DFT results

- Sr2La3B24H4 (I4/mmm): r2SCAN, from the optical spectrum free-carrier plasma energy 3.70 eV
- NbRuSn (F-43m): anisotropic Eliashberg theory in r2SCAN Tc within anisotropic Migdal-Eliashberg theory at the r2SCAN level 17.0 K
- GdCuO3 (Pbcm): r2SCAN meta-GGA B0 141 GPa
- SrCaMn2Bi2H2 (P3m1): HSE06 hybrid DFT magnetization M 0.0 μ_B/atom
- Be4GaO4N (Imm2): r2SCAN meta-GGA enthalpy of formation -2.3 eV per atom
- TlLa2VMo2O12 (C2/c): r2SCAN meta-GGA theoretical band gap 2.7 eV
- BeGa4S7 (C2): r2SCAN meta-GGA ε_elec from r2SCAN 5.56
- SrCdO2 (P3m1): r2SCAN meta-GGA V/N 17 Å^3/atom
- AuAlSnTe4 (I-4): r2SCAN meta-GGA V/N 33 Å^3/atom
- K3ScSb2 (Ibam), temperature: 300: Boltzmann equation in PET-MAD, on a structure that the potential relaxed and DFT didn't MLIP-BTE fraction of phonon thermal conductivity arising from intermode tunneling at room temperature 13.61 %, relative weight of the four-phonon channel in the scattering of phonons that carry heat, from MLIP-based Boltzmann transport at room temperature 14.3 %, phonon mean free path at which the normalized cumulative κL reaches 0.5 (BTE with an MLFF, T = 300 K) 12.0 nm, lattice thermal conductivity along the a axis at room temperature from the Boltzmann transport equation with a machine learning interatomic potential 0.65 W/mK, b-axis lattice thermal conductivity at room temperature (machine-learned interatomic potential, phonon BTE) 0.63 W/mK, lattice thermal conductivity along [001] at room temperature obtained by solving the BTE with MLIP force constants 1.25 W/mK
- ScBi2 (P4/nmm): r2SCAN meta-GGA enthalpy of formation -0.4 eV per atom
- MgNbRuIn (F-43m): r2SCAN+rVV10 shear modulus 53 GPa, Young modulus 142 GPa
- Ba4CaTiNb2O12 (Cm): HSE06 hybrid DFT theoretical band gap 4.0 eV
- BaTiOF4 (C2/c): r2SCANh (remark: without LO-TO splitting) top zone-centre optical mode 810 cm⁻¹
- Au6Sn7Si3P12 (Cmm2): r2SCAN+rVV10 V/N 21 Å^3/atom
- TaAs4 (C2/c), (110) slab: r2SCAN+rVV10 work function 4.8 eV